Compound  Space group  Theory  DOS near EF (about ±0.4 eV) [states/eV per atom]  Frequency of the highest optical mode at Γ in the computed cell [cm^-1]  Mixing energy relative to Zr2GaC and Zr2GaB in the R-3m structure [meV per atom]
rhombohedral Ga4Zr8B3C  R-3m  GGA-PBEsol  0.532  601.5  1.930